First-principles data

r²SCAN+rVV10 predicts that wurtzite-type AlN with indium substituted on 16.7% of the cation sites ((0001) film, 0% biaxial strain, one Al<sub>40</sub>In<sub>8</sub>N<sub>48</sub> SQS) (remark: not checked against measurements) has an a of 3.172 angstrom and a c-axis lattice parameter of 5.101 angstrom.